Simulation summary

Within DFT-PBEsol, CaHe2ZrF6 in Fm-3m (remark: doubtful) is found to have an effective mass of electrons of 2.78 m_0. Within MS0, Cs2Rb3LiF6 in C2 is found to have a computed direct band gap of 5.559 eV. ZrNiO3 in R-3 ((10-10)-plane biaxial strain: +1.5%) was studied in r²SCAN+rVV10, where its cell volume per atom equals 11.4 Å3/atom. Within DFT-HSE06, Hf2N2S in P-3m1 (at 4 GPa) is found to have a computed direct band gap of 3.050 eV. Within SCAN, Sn3ZrSSe7 in P3m1 is found to have a directional harmonic mean hole mass ⟨1/mh*⟩⁻¹ of 0.315 m_0. rock-salt PbSe in Fm-3m (+1.8% [001]/[110] shear strain) was studied in DFT-HSE06 (remark: without LO-TO splitting), where its highest Γ-point phonon frequency equals 35 1/cm. As measured, unstrained PbSe (rock-salt, Fm-3m) has a zone-centre TO phonon of 5.5 meV. Within BEEF-vdW, SnTeS4 in P2/m is found to have a lowest zone-centre optic mode frequency (negative when imaginary) of 50.80 1/cm. Within SevenNet-l3i5 (machine-learned potential), Ag3SO4F in P-43m is found to have an isotropic aggregate VP of 3.426 km s⁻¹, a shear sound speed (polycrystalline) of 0.932 km s⁻¹ and a θD^el of 129.4 K. Within DFT-r2SCAN, PdCs2H4 in P4_2/mnm (+1.2% uniaxial deformation along [001]) is found to have a strain energy of 0.138 meV/atom and a uniaxial stress (tension positive) of 0.148 GPa. Be2C3 in Pnnm was studied in DFT (LDA) (remark: without LO-TO splitting), where its highest Γ-point phonon frequency equals 1891 1/cm. Within WC, CuLa2N2 in I4/mmm is found to have a computed band gap of 0.00 eV. Within DFT-r2SCAN, Ag2CaGe2 in I4/mmm (-1% uniaxial deformation along [110]) is found to have a lattice parameter a of 4.302 Å, a unit-cell edge length c of 10.97 Å, a crystal density of 6.564 g/cm^3, an average distance from each atom to its closest neighbor of 2.666 Å, a minimum first-shell distance around Ge of 2.393 Å and a longest Ge–neighbour distance in the first coordination sphere of 2.648 Å. In the lab, unstrained Ag2CaGe2 (ThCr2Si2 type, I4/mmm) shows a = 4.33, c = 10.93 Å. ZnNa2SiS4 in I-4 was studied in SCAN+rVV10, where its heat of formation equals -1.16 eV per atom. Within DFT-r2SCAN, MoPAs in Cmc2_1 ((001)-plane biaxial strain: -1.5%) (remark: without LO-TO splitting) is found to have a highest Γ-point phonon frequency of 453 1/cm. Within PET-OMAD-S (machine-learned potential), ZrBa6Se8 in Fm-3m is found to have a polycrystalline shear modulus in the Voigt-Reuss-Hill approximation of 20.35 GPa, an aggregate Young's modulus Y (VRH) of 51.78 GPa, a C11 of 81.14 GPa, a C12 of 16.30 GPa, a C44 of 14.76 GPa and a Poisson's ratio (Hill) of 0.272. Within DFT-PBEsol, Sr2ScLaIr in P4/mmm is found to have a heat of formation of 0.12 eV per atom. Within DFT-PBEsol, AlGa2Ni3 in P-3m1 is found to have a cell volume per atom of 11.8 Å3/atom. ordered Sc0.5Ga0.25Al0.25N in P4/mmm (at 1.5 GPa) was studied in DFT-r2SCAN, where its cell volume per atom equals 10.3 Å3/atom. RhSrSi in P4/nmm (using the SrCoSi cell parameters) was studied in r²SCAN+rVV10, where its DOS near EF (about ±0.2 eV) equals 0.431 states/eV per atom. ordered Ta5Si0.5Ge0.5 in C2/m was studied in DFT-PBEsol, where its DOS near EF (about ±0.4 eV) equals 0.810 states/eV per atom and its highest Γ-point phonon frequency of the simulation cell equals 296.0 1/cm. Ti3Mo3Ge2Si in P-62m was studied in DFT-PBEsol, where its electrical resistivity at 300 K equals 104.5 micro-ohm cm. WCd3N4 in I-42m was studied in DFT-PBEsol, where its computed direct band gap equals 1.727 eV. ScGe in Cmcm was studied in LAK, where its cell volume per atom equals 19.6 Å3/atom. Within r²SCAN+rVV10, ZnSnSe2 in P6_3mc is found to have a lattice parameter a of 3.966 Å, a unit-cell edge length c of 16.08 Å, a crystal density of 5.187 g/cm^3 and an average distance from each atom to its closest neighbor of 2.546 Å.